Simulation summary

When Ga2Cu3Pd4 [P-3m1] is calculated with DFT (r2SCAN), the density of states at the Fermi energy is 0.19 per eV per atom.
When AgMg4Y [P-62m] is calculated with DFT (r2SCAN), the density of states at the Fermi energy is 0.63 per eV per atom.
We ran DFT (r2SCAN) on Ni8HfSc3 [R3m] and found that its density of states at the Fermi energy is 0.78 per eV per atom.
We ran DFT (r2SCAN) on IrFe5 [P4/mmm] and found that its density of states at the Fermi energy is 0.46 per eV per atom.
When Hf2MoRu5B2 [P4/mbm] is calculated with DFT (r2SCAN), the density of states at the Fermi energy is 0.22 per eV per atom.
We ran r2SCAN+rVV10 on AuAg8Te6 [R-3] and found that its density of states at the Fermi energy is 0.38 per eV per atom.
When Au3Pt3Zr2 [R32] is calculated with DFT (r2SCAN), the density of states at the Fermi energy is 0.41 per eV per atom.
When Pd6CaAs4 [P-6m2] is calculated with DFT (r2SCAN), the density of states at the Fermi energy is 0.53 per eV per atom.
When Al2AuNi2 [P4/mbm] is calculated with DFT (r2SCAN), the density of states at the Fermi energy is 0.40 per eV per atom.
When Sc4Zr2In3N3 [C2/c] is calculated with DFT (r2SCAN), the density of states at the Fermi energy is 0.36 per eV per atom.
We ran DFT (r2SCAN) on Zr5Pb3As [P63/mcm] and found that its density of states at the Fermi energy is 0.44 per eV per atom.
When ZrAsP [P4/nmm] is calculated with DFT (r2SCAN), the density of states at the Fermi energy is 0.35 per eV per atom.
We ran DFT (r2SCAN) on YAu2Zn6 [P4/mmm] and found that its density of states at the Fermi energy is 0.35 per eV per atom.
When In2Hf5C3 [R-3m] is calculated with DFT (r2SCAN), the density of states at the Fermi energy is 0.21 per eV per atom.
We ran DFT (r2SCAN) on Rh4RuV3 [Amm2] and found that its density of states at the Fermi energy is 0.76 per eV per atom.
We ran DFT (r2SCAN) on Ag8SeS2 [C2/m] and found that its density of states at the Fermi energy is 0.14 per eV per atom.